Simulation summary

Task: estimate the r2SCAN+rVV10 result for an MFM capacitor of tetragonal (P4mm) KNbO₃ (001) with its Rh-terminated RhAl(001) top and bottom electrodes shorted (16-cation-plane film, NbO₂-terminated at the bottom and KO-terminated at the top, RhAl (CsCl type) strained to the film in-plane lattice, sharp interfaces, single domain, polarization up, toward the top electrode) (remark: not checked against measurements; the electrode is strained by up to 5.6%; sensitive to the k-mesh; carriers spilled into the film in r2SCAN+rVV10, so barriers and fields reflect a pinned band edge, not the interface).
Answer: electric flux density at the center of the film 35.5 μC/cm2